Crystal & Symmetry & Theory & Result \\
\hline
La2CrCo3P4 & P-4m2 & MACE-MPA-0 (machine-learned potential) & shear modulus (Hill average) 70.78 GPa; Young's modulus (Hill average) 178.8 GPa; elastic constant C11 217.3 GPa; elastic constant C12 68.80 GPa; elastic constant C13 86.64 GPa; elastic constant C33 214.5 GPa \\
FeCu3Ni3 & I4mm & EAM (force field) & shear modulus (Hill average) 63.23 GPa; Young's modulus (Hill average) 165.3 GPa; elastic constant C11 256.7 GPa; elastic constant C12 53.73 GPa; elastic constant C13 120.9 GPa; elastic constant C33 182.1 GPa \\
Mg8Al & I4/mmm & PET-OMat-S (machine-learned potential) & shear modulus (Hill average) 17.34 GPa; Young's modulus (Hill average) 45.03 GPa; elastic constant C11 63.50 GPa; elastic constant C12 22.60 GPa; elastic constant C13 26.57 GPa; elastic constant C33 56.24 GPa \\
Ti3Cu2NiGa2Al & Amm2 & SevenNet-0 (machine-learned potential) & shear modulus (Hill average) 25.45 GPa; Young's modulus (Hill average) 71.24 GPa; Poisson's ratio (Hill average) 0.400; longitudinal speed of sound in a polycrystal 4.891 km/s; transverse speed of sound in a polycrystal 1.998 km/s; elastic Debye temperature 277.1 K \\